Computed values

Pd2Pt8Ag in C2/m | LDA | electronic density of states near the Fermi level (within about 0.4 eV) 1.387 states/eV per atom
Y2Ge in P31m | HISS | electronic density of states near the Fermi level (within about 0.4 eV) 0.798 states/eV per atom
Ge2SbSe3 in P-1, As substituting for Ge (3-fold site), 1 in 12 | HSEsol | electronic density of states near the Fermi level (within about 0.4 eV) 0.166 states/eV per atom
CoPtCu3 in Cm | HSE | electronic density of states near the Fermi level (within about 0.4 eV) 0.259 states/eV per atom | spin polarization P close to the Fermi level -7.81 % | maximum site-projected spin moment 2.300 μ_B
Y3CuZn2 in P4/mmm | AM05 | electronic density of states near the Fermi level (within about 0.4 eV) 0.889 states/eV per atom
CsCl-type IrAl, Ir-site vanadium, 1 out of 16 | r²SCAN | electronic density of states near the Fermi level (within about 0.4 eV) 0.199 states/eV per atom | spin polarization P close to the Fermi level -4.59 % | net spin magnetization integrated over the cell 3.012 μ_B | maximum site-projected spin moment 2.315 μ_B
Nb3Au2 in I4/mmm, Au-site Ir, Ir doping level: 10% | LDA | electronic density of states near the Fermi level (within about 0.4 eV) 0.705 states/eV per atom
K2MgCoH6 in P-3, neutral interstitial H, 30 atoms/cell | r²SCAN | electronic density of states near the Fermi level (within about 0.4 eV) 0.202 states/eV per atom
Ta2Hf2C3 in C2/m | AM05 | electronic density of states near the Fermi level (within about 0.4 eV) 0.286 states/eV per atom
ZrTi3N in Pm-3m | GGA-PBEsol | electronic density of states near the Fermi level (within about 0.4 eV) 0.948 states/eV per atom
Ag2AuVS4 in I-42m | SCAN | electronic density of states near the Fermi level (within about 0.4 eV) 0.228 states/eV per atom
Sc5Si3 in P63/mcm, Sc-site W (15-fold site), 1 out of 30 | r2SCAN+SOC | electronic density of states near the Fermi level (within about 0.4 eV) 0.598 states/eV per atom
ordered Sn0.4Ge0.6 in C2/m, Ge-site In (site 2 of 3), 1 out of 18 | AM05 | electronic density of states near the Fermi level (within about 0.4 eV) 0.150 states/eV per atom
Sn5C3Ge2 in P3m1, neutral Ge monovacancy (site 1 of 2), 30 atoms/cell | GGA-PBEsol | electronic density of states near the Fermi level (within about 0.4 eV) 0.170 states/eV per atom
ScCo2C in P6222 | GAM | electronic density of states near the Fermi level (within about 0.4 eV) 0.879 states/eV per atom
Ti4AuAsN2 in P-6m2, P substituting for As, 1 in 4 | rMS-RPBEl | electronic density of states near the Fermi level (within about 0.4 eV) 0.463 states/eV per atom
Hf2TaS5Te in P3m1, P substituting for S (site 4 of 5), 1 in 20 | rVV10 | electronic density of states near the Fermi level (within about 0.4 eV) 0.403 states/eV per atom
manganese ditelluride in Cmcm | HSE | electronic density of states near the Fermi level (within about 0.4 eV) 0.212 states/eV per atom | maximum site-projected spin moment 4.080 μ_B; vs measured: MnTe2 (cubic, Pa-3): ordered moment = 5 μB (for Mn, 4.2 K)
HfZr3Al2C2 in P3m1, C-site F (next to 6 Zr), 1 out of 8 | r²SCAN | electronic density of states near the Fermi level (within about 0.4 eV) 0.385 states/eV per atom
SrCuGe in P63/mmc, neutral Sr interstitial, 24-atom cell | HSE | electronic density of states near the Fermi level (within about 0.4 eV) 0.295 states/eV per atom
L10 AuCu, Cu-site Si, 1 out of 16 | HSE | electronic density of states near the Fermi level (within about 0.4 eV) 0.241 states/eV per atom
BaAg2ZnF8 in P-1 | r²SCAN | electronic density of states near the Fermi level (within about 0.4 eV) 0.404 states/eV per atom
Ta4Nb5 in P-3m1, Ta-site Mn (next to 8 Nb), 1 out of 16 | r²SCAN | electronic density of states near the Fermi level (within about 0.4 eV) 1.251 states/eV per atom
ZrNbTe4 in P-3m1, neutral Zr monovacancy, 24 atoms/cell | HISS | electronic density of states near the Fermi level (within about 0.4 eV) 0.524 states/eV per atom